Simulation summary

An O atom (bonded to 3 Ga; 3.63 Å from the defect) at interstitial H (charge +1; as a hydroxyl; nearest metals Ga at 2.4 Å, Zn at 2.4 Å, Ga at 2.6 Å, Ga at 3.1 Å and Ga at 3.3 Å) in amorphous Ga-Zn-O with Ga:Zn = 2:1 was studied in HSE06 on r²SCAN geometries (remark: such values missed their lab check; a learned potential made the glass), where its ¹⁷O C_Q equals 5.76 MHz.
An O atom (bonded to 3 Ga at 1.84 to 2.03 Å) (the lower in coupling of 2 such) in amorphous In-Ga-O with In:Ga = 1:5 (pristine structure from quench run 3) was studied in LAK on r²SCAN geometries (remark: such values missed their lab check; a learned potential made the glass), where its ¹⁷O C_Q equals 4.35 MHz.
Within r2SCAN, an O atom (bonded to 4 In; 3.56 Å from the defect) at interstitial H (charge -1; as a hydroxyl; nearest metals Zn at 2.4 Å, In at 2.6 Å, In at 2.6 Å, In at 2.7 Å and In at 2.9 Å) in amorphous In-Zn-O with In:Zn = 5:1 (remark: such values missed their lab check; a learned potential made the glass; metals trap two of the electrons, and in HSE06 such forms are almost never as stable as charge +1; includes a lasting rearrangement of the glass) is found to have a ¹⁷O C_Q of -2.46 MHz and an electric-field-gradient (EFG) asymmetry η of 0.52.
Within LAK on r²SCAN geometries, an O atom (bonded to 3 Ga; 2.90 Å from the defect) at an O vacancy (charge +2; the missing O was bonded to 1 Ga and 2 Zn; nearest metals Zn at 2.5 Å, Zn at 2.5 Å, Ga at 2.8 Å, Ga at 3.1 Å and Ga at 3.4 Å) in amorphous Ga-Zn-O with Ga:Zn = 1:1 (remark: such values missed their lab check; a learned potential made the glass; includes a lasting rearrangement of the glass) is found to have a ¹⁷O C_Q of 4.83 MHz.